3C-SiC (F-43m), C on Si's site next to N on C's site, 3C polytype, charge 0, spin 1/2, about C3v symmetry, nucleus: C with 4 Si at 1.88 to 1.89 Å, 5.12 Å from the atom with the most spin by DFT-HSE06 → principal ¹³C hyperfine value (smallest in size) 9.44 MHz, principal ¹³C hyperfine value (middle in size) 9.44 MHz, principal ¹³C hyperfine value (largest in size) 9.81 MHz, core-polarization part of the isotropic ¹³C hyperfine coupling 0.19 MHz
C (Fd3̄m, no. 227), substitutional Zn impurity (Zn_C), charge -1, spin 1/2, about C3v symmetry, nucleus: C with 4 C at 1.49 to 1.56 Å, 1.49 Å from the atom with the most spin, mean of 3 alike by DFT-HSE06 → principal ¹³C hyperfine value (smallest in size) -13.3 MHz, principal ¹³C hyperfine value (middle in size) -17.0 MHz, principal ¹³C hyperfine value (largest in size) -18.5 MHz, core-polarization part of the isotropic ¹³C hyperfine coupling 0.99 MHz